Calculated properties

Formula; Symmetry; Case; Method; Work function [eV]
orthorhombic TmPd₂Si; No. 62; (110) facet; r²SCAN; 4.19